## TaAl4C5 (No. 87)
DFT (LDA) results
density of states within about 0.2 eV of the Fermi energy: 0.486 states/eV per atom